Computed values

Task: estimate the GGA-PBEsol result for a neutral vacant Mo site in C4 Mo1 Nb6 Ta1 (P3m1) (simulation box of 48 atoms).
Answer: density of states within about 0.4 eV of the Fermi level 0.513 states/eV per atom

Task: estimate the HSE06 hybrid DFT result for substitutional Ti on the In site (site 1 of 3) in ordered Sc<sub>0.625</sub>In<sub>0.375</sub>N (R3m) (1 in every 9 substituted) (remark: doubtful: the k-mesh, or the interpolation on it, may be too coarse).
Answer: theoretical widest gap near the Fermi level 1.476 eV

Task: estimate the GGA-PBEsol result for a (0 1 0) slab of Au1 Sc1 Y2 (Imm2) (12.7 Å thin film).
Answer: density of states within about 0.2 eV of the Fermi level 1.478 states/eV per atom

Q: What does r2SCAN+D3(BJ) give for a (1 1 0) slab of ordered Ge<sub>0.75</sub>Si<sub>0.25</sub> (I-42d) (7.9 Å thick hydrogen-passivated film)?
A: The electron affinity is 3.12 eV.

Task: estimate the HISS result for substitutional Hf on the Ta site (site 1 of 2) in monoclinic TaTe<sub>2</sub> (C2/m) (1 in every 9 substituted).
Answer: density of states within about 0.4 eV of the Fermi level 0.288 states/eV per atom

Q: What does r2SCAN+rVV10 give for a neutral vacant I site in ordered Hf<sub>0.5</sub>Ti<sub>0.5</sub>I<sub>3</sub> (P-31m) (pure-element reservoirs, 24-atom supercell) (remark: doubtful: the cells may differ in a second way, such as a distortion that only some of them made, so their differences needn't come from the stated change)?
A: The defect formation energy is 2.59 eV.

Q: What does HSE06 hybrid DFT give for the (100) surface of Cd2HgS2Te (I-4m2) (4.3 Å film)?
A: The ionization potential is 5.79 eV.

Q: What does PET-OMat-S (machine-learned potential) give for Ni6Ag2Co3CuSn4 (Cm)?
A: The volume is 14.0 Å³ per atom.

Q: What does GGA-PBEsol give for V substituting for Ga in wurtzite GaP (P63mc) (1 in 18)?
A: The substitution energy is 1.30 eV.

Task: estimate the DFT-LDA result for a (1 0 0) slab of Fe1 Ti4 (I4/m) (10.6 Å thin film).
Answer: work function 3.72 eV

Q: What does HSE06 hybrid DFT give for substitutional Bi on the Ge site in Ge1 O2 (Ima2) (1 in every 12 substituted)?
A: The theoretical widest gap near the Fermi level is 2.572 eV, the theoretical gap between filled and empty levels is 1.896 eV, the net spin moment of the cell is 1 μB and the largest spin moment on one atom is 0.355 μB.
As measured, undoped Ge1 O2 (rutile, P42/mnm) has a band gap of 4.68 eV.

Task: estimate the HSE06 hybrid DFT result for a (0 0 1) slab of Ni1 O5 Ti2 (Cmcm) (9.8 Å thin film).
Answer: electron affinity 2.94 eV

Task: estimate the PET-OMat-S (machine-learned potential) result for ordered TaSi<sub>1.5</sub>Ge<sub>0.5</sub> (Amm2).
Answer: energy of formation -0.32 eV per atom

Task: estimate the GGA-PBEsol result for Ag1 Au2 Ba3 Mg6 Pt3 (Fmm2).
Answer: mean distance from Ag to its 5 nearest neighbours 2.823 Å

Q: What does GGA-PBEsol give for the (001) surface of WPd12 (Im-3) (11.0 Å film)?
A: The surface energy is 2.01 J/m².

Q: What does r2SCAN meta-GGA give for substitutional Ga on the Zn site in Al4 Fe3 Zn1 (P4/mmm) (1 in every 4 substituted) (remark: doubtful)?
A: The density of states within about 0.4 eV of the Fermi level is 0.519 states/eV per atom, the spin polarisation near the Fermi level is 0.01 %, the net spin moment of the cell is 7.21 μB and the largest spin moment on one atom is 2.475 μB.

Task: estimate the r2SCAN+SOC result for a neutral Zn interstitial in Ir2 Ti3 Zn3 (P-62m) (pure-element reservoirs, 24-atom supercell) (remark: doubtful: it includes the strain energy of another functional's geometry).
Answer: defect formation energy -0.41 eV

Q: What does GGA-PBEsol give for ordered AlAs<sub>0.5</sub>Sb<sub>0.5</sub> (Pmc2<sub>1</sub>)?
A: The theoretical widest gap near the Fermi level is 0.851 eV and the theoretical gap between filled and empty levels is 0.851 eV.

Q: What does GGA-PBEsol give for a neutral vacant Y site in Cu3 O4 Y1 (Pm-3n) (pure-element reservoirs, 32-atom supercell)?
A: The defect formation energy is 7.51 eV.

Q: What does GGA-PBEsol give for Sc1 Se2 Y1 (P-3m1)?
A: The volume is 21.6 Å³ per atom.

Q: What does r2SCAN meta-GGA give for a neutral vacant Nb site in Fe1 Nb2 (I4/mmm) (Nb-rich environment, 27 atoms per supercell) (remark: doubtful)?
A: The defect formation energy is 3.46 eV.

Task: estimate the r2SCAN+D3(BJ)-ATM result for Cl1 F2 K1 (R-3m).
Answer: energy of formation -1.84 eV per atom

Q: What does r2SCAN meta-GGA give for a (11-20) slab of Ba2 Ge1 Pd1 (R3m) (4.5 Å thin film)?
A: The mean distance to the nearest neighbour is 2.795 Å, the distance between the film's outermost nuclei is 2.534 Å and the shortest distance between two atoms is 2.499 Å.

Q: What does HSE06 hybrid DFT give for a neutral vacant Se site (site 5 of 7) in ordered Cd<sub>0.5</sub>Zn<sub>0.5</sub>Se<sub>0.875</sub>Te<sub>0.125</sub> (Pm) (pure-element reservoirs, 32-atom supercell)?
A: The defect formation energy is 3.04 eV.

Q: What does PBEsol+DMFT give for MgZr3Ru4 (C2/m)?
A: The theoretical band gap is 0.00 eV.

Q: What does r2SCAN meta-GGA give for a (10-10) slab of Co2 Cu3 Ti3 (P-62m) (16.8 Å thin film)?
A: The surface energy is 2.68 J/m².

Task: estimate the WC result for Al1 Y2 (Pnma) (remark: doubtful: it includes the strain energy of another functional's geometry).
Answer: energy of formation -0.33 eV per atom

Task: estimate the r2SCAN+D3(BJ) result for a (11-20) slab of Lu1 O2 Rb1 (P6<sub>3</sub>/mmc) (6.8 Å thin film).
Answer: surface energy 1.15 J/m²

Task: estimate the GGA-PBEsol result for a (1 1 0) slab of Ag1 In5 (P4/mmm) (6.9 Å thin film).
Answer: work function 4.11 eV

Task: estimate the r2SCAN meta-GGA result for a neutral H interstitial in ordered Mg<sub>2</sub>Sn<sub>1.5</sub>Ge<sub>1.5</sub>O<sub>8</sub> (P3m1) (pure-element reservoirs, 26-atom supercell).
Answer: defect formation energy 1.19 eV

Q: What does HSE06 hybrid DFT give for La4AlSbS2 (P2/m)?
A: The theoretical band gap is 0.00 eV.

Task: estimate the HSE06 hybrid DFT result for Ac1 La1 Se2 Te2 Tl2 (P2/m).
Answer: shear modulus (Hill average) 17.40 GPa, Young's modulus (Hill average) 43.71 GPa, energy of mixing from AcLaTl2Se4 and AcLaTl2Te4 in the P2/m structure 28.82 meV/atom, Poisson's ratio (Hill average) 0.257, longitudinal speed of sound in a polycrystal 2.821 km/s and transverse speed of sound in a polycrystal 1.615 km/s